DFT results

Within HSE06+D3(BJ), aluminum replacing niobium (Al_Nb) in Hf1 Nb1 Te4 in P-3m1 (1 of 4 replaced) is found to have a density of states N(E) averaged over approximately EF ± 0.4 eV of 0.316 states/eV per atom.
Within mBEEF, copper replacing gallium (Cu_Ga) in Al3 Ga2 Ni1 Sc3 in P31m (1 of 6 replaced) is found to have a density of states N(E) averaged over approximately EF ± 0.4 eV of 0.365 states/eV per atom.